{"compound": "TaVPt2", "space_group": "C2/m", "method": "rVV10", "remark": "doubtful: it includes the strain energy of another functional's geometry", "energy of mixing ΔE_mix (reference states: VPt and TaPt, both in space group Pmma) [meV/atom]": -3.120}
{"compound": "Ta3VPt4", "space_group": "Fmm2", "method": "MS0", "remark": "doubtful: it includes the strain energy of another functional's geometry", "energy of mixing ΔE_mix (reference states: VPt and TaPt, both in space group Pmma) [meV/atom]": -41.40}